Task: estimate the HSE06@PBE result for GaAlN2O8 in C2, #5.
Answer: calculated minimum vertical band gap 6.274 eV

Q: What does PBEsol give for ZnSiO3 in Imm2, #44 ((010) in-plane biaxial strain of +1%)?
A: The calculated minimum vertical band gap is 2.441 eV.